At the rev-vdW-DF2 level, the reaction cyclo[C(CH3)(SiI2)CHCHCHCH]* → (MeCp)* + SiI2* on Si-terminated HfSi(210) (axes b < c < a) (remark: not checked against measurements) shows an energy change of the surface reaction, each species adsorbed on its own of -0.55 eV.
At the r²SCAN+rVV10//rev-vdW-DF2 level, the Si2H6* → SiH3SiH2* + H* step on Ni/Si-terminated NiSi(111) carrying 0.6 preadsorbed 1,4-diisopropyl-1,4-diazabutadiene (iPr-dad) ligands per nm² (1.54 nm² cell, iPr-dad: 1,4-diisopropyl-1,4-diazabutadiene) (remark: not checked against measurements; an adsorbed state may be short-lived) shows an energy change of the surface reaction, each species adsorbed on its own of -1.39 eV.
At the r²SCAN+rVV10//rev-vdW-DF2 level, H2O* → OH* + H* on Rh(111) already carrying 3.0 × 10¹⁴ CH2CHCH2/cm² (surface cell area 1.01 nm²) (remark: not checked against measurements; the slab's lower magnetic state isn't used) shows an energy change of the surface reaction, each species adsorbed on its own of -0.31 eV.
At the optB88-vdW//rev-vdW-DF2 level, the reaction HfH(NH2)(Cp)* → HfH(Cp)* + NH2* on Hf/N-terminated HfN(100) (remark: this method puts whole depositions too far uphill) shows an energy change of the surface reaction, each species adsorbed on its own of 0.91 eV.